First-principles data

We ran r²SCAN on CrFe2ZnN (P4/mmm) and found that its near-Fermi-level density of states (DOS, window half-width ≈ 0.2 eV) is 0.747 states/eV per atom, its spin polarization P close to the Fermi level is -45.07 % and its largest local spin magnetic moment μ_spin is 2.241 μB. When Al3Cu5Pt4 (P3m1, no. 156) is calculated with AM05 (remark: doubtful: it includes the strain energy of another functional's geometry), the formation enthalpy is -0.5 eV/atom. When ordered BeGeP1.5As0.5 (C2, no. 5) is calculated with TASK, the theoretical direct band gap is 1.813 eV. We ran r²SCAN on NbRuCu (I4mm) and found that its mean atomic volume is 15 Å3/atom. When Ni2AgCu3 (P4/mmm) is calculated with PET-OMat-S (machine-learned potential), the lowest q = 0 optical phonon frequency ν_opt (minus sign if imaginary) is 82.85 cm-1. We ran HSE06 on RuPtCu2Al2 (Fmm2) (on the lattice of RuCoCu2Al2) and found that its near-Fermi-level density of states (DOS, window half-width ≈ 0.2 eV) is 0.546 states/eV per atom. We ran PBEsol on GaCoF6 (R-3) (at 10 GPa) and found that its near-Fermi-level density of states (DOS, window half-width ≈ 0.2 eV) is 0.729 states/eV per atom, its spin polarization P close to the Fermi level is -100 % and its largest local spin magnetic moment μ_spin is 3.108 μB. We ran r²SCAN on TiMnH6 (R-3m, no. 166) and found that its formation enthalpy is 0.1 eV/atom.